Computed values

1. fcc titanium, (001) surface plane, film thickness 8.2 Å: DFT (PBEsol) (remark: doubtful: it includes the strain energy of another functional's geometry) surface energy 1.8 J/m2 [experimental value: Ti (P63/mmc): mean surface energy 1.7 J/m²]
2. AuCuSn<sub>2</sub> in Imm2, (010) surface plane, film thickness 16.0 Å: PW91 (remark: doubtful: it includes the strain energy of another functional's geometry) surface energy 1.1 J/m2
3. tetragonal strontium magnesium tungstate, (100) surface plane, film thickness 8.3 Å: DFT (PBEsol) surface energy 1.4 J/m2
4. Si<sub>2</sub>C (disilicon carbide) in Fd-3m, (001) surface plane, film thickness 8.1 Å: DFT (PBE) (remark: doubtful: it includes the strain energy of another functional's geometry) surface energy 0.7 J/m2